Q: What does r²SCAN on HSE06 geometries give for substitutional magnesium on the aluminum site (Mg_Al) in wurtzite AlN in P63mc (charge 0, spin 1/2, about C3v symmetry)?
A: The sum of Al atomic spin populations is -0.01 electrons, the sum of Mg atomic spin populations is 0.02 electrons and the sum of N atomic spin populations is 0.99 electrons.

Task: estimate the LDA on r²SCAN+rVV10 geometries result for Nd replacing a host Li atom at the 180° domain wall lying in the (11-20) plane of ferroelectric LiNbO3 (R3c) (the Y wall, charge +2, defect at (0.25, 0.25, 0.25) of the non-polar parent's rhombohedral cell, one defect per 82 Å² of wall) (remark: not checked against measurements; uncorrected for its images' field, which can attract the wall).
Answer: Ea for the wall step through the defect, easier direction 0.007 eV, energy barrier for the domain wall to step through the defect in the harder direction 0.068 eV, overall energy barrier for the domain wall to pass the defect, easier direction 0.260 eV and overall DW propagation barrier across the defect site (harder direction) 0.263 eV

Q: What does r²SCAN+rVV10//rev-vdW-DF2 give for OH/Rh(111) (1.01 nm² cell) (remark: lies above a mixture of thinner and denser layers in rev-vdW-DF2; the slab's lower magnetic state isn't used)?
A: The adlayer formation energy per adsorbate at 6.0/nm², with gaseous H2O and H2 as reference states is -0.16 eV, the adlayer formation energy per adsorbate at 9.9/nm², with gaseous H2O and H2 as reference states is -0.10 eV and the adlayer formation energy per adsorbate at 14.9/nm², with gaseous H2O and H2 as reference states is 0.20 eV.

Q: What does optB88-vdW//rev-vdW-DF2 give for the reaction HI* + F* → HF* + I* on Ru(0001) precovered with 11.8 O per nm² (1.02 nm² cell) (remark: the same calculation in rev-vdW-DF2 missed its lab check on clean surfaces' barriers; the barrier may be too low, as DFT didn't follow the whole path; DFT didn't follow the whole path)?
A: The Ea relative to separately adsorbed reactants is 0.62 eV and the activation energy of the reverse reaction from the separately adsorbed products is 1.77 eV.

Task: estimate the optB88-vdW//rev-vdW-DF2 result for adsorbed NH2 on Al/Sc-terminated Al3Sc(111) (remark: the same calculation in rev-vdW-DF2 missed its lab check).
Answer: formation energy ΔEf with respect to gaseous NH3 and H2 -1.10 eV

Q: What does r2SCAN give for an O atom (bonded to 1 In and 3 Zn at 1.92 to 2.15 Å) in underdense amorphous InGaZnO4 of density 5.53 g/cm³ (defect-free, quenched sample 7) (remark: such values missed their lab check; a learned potential made the glass)?
A: The oxygen-17 quadrupolar coupling C_Q is -1.98 MHz and the ηQ is 0.45.

Q: What does PBEsol give for a Mn adatom on Mo(110) (remark: the same calculation in r2SCAN+rVV10 missed its lab check on metal adatoms)?
A: The adsorption energy relative to the free atom (negative = bound) is -3.694 eV.

Q: What does B2GP-PLYP-D3(BJ)//ωB97X-D3(BJ) give for the gas-phase dissociative electron attachment e⁻ + SiMe(NMe2)3 → SiMe(NMe2)2 + NMe2⁻ (remark: not checked against measurements)?
A: The 0 K thermochemical limit for the reaction is 3.71 eV.

Task: estimate the optB88-vdW//r²SCAN+rVV10 result for HfCl4 adsorbed on a full inhibitor layer of butylphosphonic acid (bound by BuPO3H2 → PC4H10O3* + ½ H2; 5.6 per nm²) on TiN(100) (clean surface) (1.78 nm² cell) (remark: not checked against measurements; its electronic state is in doubt).
Answer: adsorption energy of the intact molecule, negative when bound -0.43 eV

Q: What does r²SCAN+rVV10 give for the reaction C2H3O2* + H* → AcOH at a full inhibitor layer of acetic acid (bound by AcOH + OH* → C2H3O2* + H2O; 0.7 per nm²) on methylated amorphous SiO2 with 2.8 Si-CH3/nm² and 1.4 OH/nm² (model of SiOCH) (1.45 nm² cell) (remark: this method missed its lab check on layers' densities and losses; a lower path may exist; one patch of a glass that a learned potential made; the products lie above the transition state; the saddle may be that of another motion; the slab may have a lower form)?
A: The Ea is 0.88 eV.

Task: estimate the PBEsol on r²SCAN+rVV10 geometries result for a t-Hf0.5Zr0.5O2 (100) slab in vacuum (P42/nmc, 8 cation layers) (indexed on a 3.6 × 3.6 × 5.2 Å cell, Hf and Zr in alternate planes, 1×2 cell, bare) (remark: not checked against measurements; the film left that phase as it relaxed, and what it became depends on the search).
Answer: surface excess energy per unit area relative to the parent crystal, averaged over both sides 1.210 J/m², ΔE_tot w.r.t. the bulk P21/c phase 456.7 meV per cation and magnitude of the vacuum potential step across the slab 0.00 eV

Task: estimate the r²SCAN+rVV10 result for Pca2₁ Hf0.5Zr0.5O2 with 6.25% Ce on the cation sites ((001) film at +1% biaxial strain, one quasi-random Hf15Zr15Ce2O64 cell) (remark: not checked against measurements).
Answer: unit-cell parameter a 5.323 angstrom, b-axis length 5.117 angstrom and c 5.060 angstrom